Calculated properties

Q: What does r2SCAN meta-GGA give for Au_Ti in cubic SrTiO3 [Pm-3m, No. 221] (25% Au doping) (remark: doubtful: the cell's symmetry or starting geometry may have kept it from a lower structure)?
A: The average bond length at the dopant site (6 nearest neighbors) is 2.037 Å.

Task: estimate the r2SCAN meta-GGA result for Nb_Sr in SrCu2O2 (strontium copper oxide) [I41/amd, No. 141] (1 in every 6 substituted).
Answer: average bond length at the dopant site (6 nearest neighbors) 2.019 Å and atomic volume change ΔΩ/Ω0 1.415 %